Pb₃S₂Se in P3̄m1, no. 164, +1.5% strain applied along the [0001] axis; SevenNet-0 (machine-learned potential); frequency of the lowest Γ-point optical mode (negative values denote imaginary frequencies) 32.18 cm^-1
MgSnN₂ in P3m1, no. 156, at the lattice parameters of MgGeN₂; DFT-PBE; frequency of the lowest Γ-point optical mode (negative values denote imaginary frequencies) 93.51 cm^-1
TiSiO₄ in F4̄3m, no. 216; DFT-PBEsol; frequency of the lowest Γ-point optical mode (negative values denote imaginary frequencies) 17.06 cm^-1; average high-frequency dielectric constant 2.597; isotropically averaged refractive index n(λ → ∞) 1.612; optical birefringence (extraordinary minus ordinary) 0.000
MgSiO₃ in C2/m, no. 12, -1.5% isotropic strain within the (100) plane; MACE-MPA-0 (machine-learned potential); frequency of the lowest Γ-point optical mode (negative values denote imaginary frequencies) 131.3 cm^-1
FeMn₃ in Pm3̄m, no. 221; DFT-r2SCAN (remark: doubtful); frequency of the lowest Γ-point optical mode (negative values denote imaginary frequencies) 162.7 cm^-1
Bi₂RuFeO₆ in Cm, no. 8; MACE-MPA-0 (machine-learned potential); frequency of the lowest Γ-point optical mode (negative values denote imaginary frequencies) -41.79 cm^-1
Na₂CO₃ in C2/m, no. 12; DFT-PBE; frequency of the lowest Γ-point optical mode (negative values denote imaginary frequencies) -81.79 cm^-1; average high-frequency dielectric constant 2.325; isotropically averaged refractive index n(λ → ∞) 1.525 [experimental value: refractive index 1.535 (powder)]
GeSi₅ in Pmma, no. 51, under 3 GPa pressure; Tersoff (force field); frequency of the lowest Γ-point optical mode (negative values denote imaginary frequencies) 87.34 cm^-1
SnTe in R3̄m, no. 166, at the lattice parameters of GeTe; DFT-PBE; frequency of the lowest Γ-point optical mode (negative values denote imaginary frequencies) 80.54 cm^-1
WS2 in P63/mmc, +1% uniaxial strain along [11-20]; PBE+D3(BJ); frequency of the lowest Γ-point optical mode (negative values denote imaginary frequencies) 28.68 cm^-1
Na₃BiSe₄ in I4̄3m, no. 217; PET-OMAD-S (machine-learned potential); frequency of the lowest Γ-point optical mode (negative values denote imaginary frequencies) 50.48 cm^-1
Pb₂SnTiO₆ in Pmm2, no. 25; DFT-PBEsol; frequency of the lowest Γ-point optical mode (negative values denote imaginary frequencies) -34.82 cm^-1; average high-frequency dielectric constant 6.479; isotropically averaged refractive index n(λ → ∞) 2.545